Computed values

silver bismuth selenide (R-3m) by r²SCAN shifted to the HSE06 gap+SOC => calculated onset above band gap 0.57 eV, onset of direct absorption at 10 per μm 1.94 eV, direct absorption at 589 nm 29 per μm, efficiency of an ideal solar cell 0.5 μm thick by direct absorption 16.9 %
BiSbS3 (C2/m) by r²SCAN+rVV10 shifted to the HSE06 gap => calculated onset above band gap 0.28 eV, onset of direct absorption at 10 per μm 1.86 eV, direct absorption at 589 nm 26 per μm, efficiency of an ideal solar cell 0.5 μm thick by direct absorption 24.3 %
K3PrDy2Te6 (C2/m) by r²SCAN+rVV10 shifted to the HSE06 gap (remark: 4f levels left out) => calculated onset above band gap 0.87 eV, onset of direct absorption at 10 per μm 2.88 eV, direct absorption at 589 nm 0.00 per μm, efficiency of an ideal solar cell 0.5 μm thick by direct absorption 5.1 %
MnFeO(BO3) (Pnma) by r²SCAN+U shifted to the HSE06 gap => calculated onset above band gap 0.31 eV, onset of direct absorption at 10 per μm 2.27 eV, direct absorption at 589 nm 4.2 per μm, efficiency of an ideal solar cell 0.5 μm thick by direct absorption 21.4 %
Na3BaCa2BiSb2 (Amm2) by r²SCAN+rVV10 shifted to the HSE06 gap => calculated onset above band gap 0.48 eV, onset of direct absorption at 10 per μm 2.06 eV, direct absorption at 589 nm 11 per μm, efficiency of an ideal solar cell 0.5 μm thick by direct absorption 21.3 %
LiBaHoTe3 (Cmcm) by r²SCAN+rVV10 shifted to the HSE06 gap (remark: 4f levels left out) => calculated onset above band gap 0.65 eV, onset of direct absorption at 10 per μm 3.05 eV, direct absorption at 589 nm 0.095 per μm, efficiency of an ideal solar cell 0.5 μm thick by direct absorption 12.8 %
Ba3NiRu2O9 (barium nickel ruthenium oxide) (P-3m1) by r²SCAN+U shifted to the HSE06 gap => calculated onset above band gap 0.18 eV, onset of direct absorption at 10 per μm 2.76 eV, direct absorption at 589 nm 0.00 per μm, efficiency of an ideal solar cell 0.5 μm thick by direct absorption 9.2 %
GeH2At2 (C2/m) by r²SCAN+rVV10 shifted to the HSE06 gap => calculated onset above band gap 0.47 eV, onset of direct absorption at 10 per μm 2.66 eV, direct absorption at 589 nm 0.00 per μm, efficiency of an ideal solar cell 0.5 μm thick by direct absorption 8.9 %
RbWBr6 (rubidium tungsten bromide) (C2/c) by r²SCAN+U+rVV10 shifted to the HSE06 gap => calculated onset above band gap 0.31 eV, onset of direct absorption at 10 per μm 1.71 eV, direct absorption at 589 nm 16 per μm, efficiency of an ideal solar cell 0.5 μm thick by direct absorption 23.8 %
V2OF4 (C2/c) by r²SCAN+U shifted to the HSE06 gap => calculated onset above band gap 0.03 eV, onset of direct absorption at 10 per μm 2.93 eV, direct absorption at 589 nm 0.00 per μm, efficiency of an ideal solar cell 0.5 μm thick by direct absorption 5.4 %
indium antimonide (P42/mnm) by r²SCAN+rVV10 shifted to the HSE06 gap => calculated onset above band gap 0.12 eV, onset of direct absorption at 10 per μm 1.94 eV, direct absorption at 589 nm 13 per μm, efficiency of an ideal solar cell 0.5 μm thick by direct absorption 9.7 %
BiMgCo3O8 (bismuth magnesium cobalt oxide) (R-3m) by r²SCAN+U shifted to the HSE06 gap => calculated onset above band gap 0.64 eV, onset of direct absorption at 10 per μm 2.70 eV, direct absorption at 589 nm 3.3 per μm, efficiency of an ideal solar cell 0.5 μm thick by direct absorption 14.3 %